clean Si(001)-(2×1) with one Ga atom in the nearest equivalent top-layer site not bonded to the reaction site, reaction PH3(g) → PH2* + H* (dissociative adsorption) at the two atoms of one dimer (bare Si and bare Si), 2.36 nm² cell
functional: r2SCAN+rVV10
remark: not checked against measurements; the adsorbed state is at another site
adsorption energy before reaction (negative if bound): -1.30 eV

the aqueous cleavage of the Si-N bond of Si(NHSiH3)(OH)2-NHSiH3 (a cluster model of silicon nitride) by water, 3 further explicit waters, in pure water, an alternative to the lowest path found, associative path
functional: ωB97M-V/C-PCM//B3LYP-D4
remark: this method missed its lab check; ωB97M-V's Si-N barriers are far below those from measured etch rates
Gibbs free energy barrier at 25 °C (largest rise from the reactants or any preceding minimum): 106.0 kJ mol⁻¹

gas-phase ligand exchange Al(CH3)2Cl + Al(CH3)2Cl → Al(CH3)Cl2 + Al(CH3)3
functional: ωB97X-D3(BJ)
new Al–Cl bond length in the first product: 2.09 Å
Mayer bond index for the Al-Cl bond formed in the first product: 1.21
Hirshfeld charge of Al in the first product: 0.56 e
newly formed Al–C bond distance in product 2: 1.96 Å
Al-C Mayer BO (bond formed, product 2): 1.05
Hirshfeld (stockholder) charge on the second product's Al atom: 0.59 e

CoCp2 adsorbed on α-quartz SiO2(0001) with 9.7 geminal silanols per nm², coverage 0.70 per nm², intact
functional: r2SCAN+rVV10
deformation energy of the surface: 0.17 eV
ΔE_def of the adsorbate: 0.02 eV
interaction energy of the deformed adsorbate and surface: -0.70 eV
nonlocal vdW term of the adsorption energy: -0.39 eV

gas-phase dissociation InMe2(OiPr) → InMe(OiPr) + CH3
functional: ωB97M-V//ωB97X-D3(BJ)
remark: not checked against measurements
dissociation energy at 0 K: 2.68 eV

gas-phase dissociative ionization e⁻ + MnCpF → MnF⁺ + Cp + 2 e⁻
functional: ωB97M-V//ωB97X-D3(BJ)
remark: not checked against measurements
reaction threshold energy from thermochemistry at 0 K: 11.27 eV

dissociation step SiH3SiH2(a) → SiH3(a) + SiH2(a) on the Si-terminated (10-11) slab of hexagonal MoSi2
functional: rev-vdW-DF2
remark: this method missed its lab check; a bond is so stretched that an adsorbate may be little more than its pieces; further bonds break past the saddle
activation energy from the adsorbed reactant: 0.25 eV

dissociative electron attachment to gas-phase AsHF yielding AsH⁻ + F
functional: B2GP-PLYP-D3(BJ)//ωB97X-D3(BJ)
remark: not checked against measurements
reaction threshold energy from thermochemistry at 0 K: 3.22 eV